Computed values

Calculations on CoAg2Cu (Ama2) with SevenNet-l3i5 (machine-learned potential) yield a volume of 14.9 Å³ per atom. Calculations on body-centered cubic Nb with rSCAN yield a density of states within about 0.2 eV of the Fermi level of 1.456 states/eV per atom and a mean Fermi velocity of 5.835 10⁵ m/s. With PBE+D3(BJ), we obtain for CaHgH3 (R3c) (remark: doubtful: it includes the strain energy of another functional's geometry) a formation energy of -0.08 eV per atom. With LDA, we obtain for Ge5SSe2Te2 (P1) (remark: doubtful: it includes the strain energy of another functional's geometry) an energy relative to the Cm order with 0% unlike pairs of 0.694 meV/atom. Calculations on TaVCN (P3m1) (+4.5% biaxial strain in the (10-10) plane) with PBE yield a computed band gap of 0.00 eV. With PBEsol, we obtain for Ni3Ta (I4/mmm) (fixed Ni3Fe cell) a magnetic moment of 0.00 μB per atom. Calculations on BaZrO3 (I4/mcm) (-0.5% [001] uniaxial strain) with PBEsol yield a lowest optical phonon at the zone centre (negative if imaginary) of -31.63 cm⁻¹. Calculations on Rb4Si2GeCS2 (Cm) with PBE yield a lattice constant a of 14.44 Å, a lattice constant b of 5.956 Å, a lattice constant c of 7.415 Å, a density of 3.126 g/cm³, a mean distance to the nearest neighbour of 2.561 Å and a β of the conventional cell of 114.3 °. Calculations on GaAlO3 (R32) (R32 ordering, 12% unlike pairs) with r2SCAN (remark: doubtful: it includes the strain energy of another functional's geometry) yield an energy relative to the R32 order with 75% unlike pairs of 0.142 meV/atom. With LDA, we obtain for YAl2 (Fd-3m) (fixed CaAl2 cell) a density of states within about 0.2 eV of the Fermi level of 0.607 states/eV per atom. Calculations on NaMg14Nb (P-6m2) (+1.5% biaxial strain in the (11-20) plane) with PBEsol yield a density of states within about 0.4 eV of the Fermi level of 0.553 states/eV per atom and a mean in-plane stress, positive in tension of 0.976 GPa. Calculations on tetragonal PbTiO3 (P4mm) (16 GPa) with PBE yield a hole mass (harmonic mean over directions) of 0.416 m_e.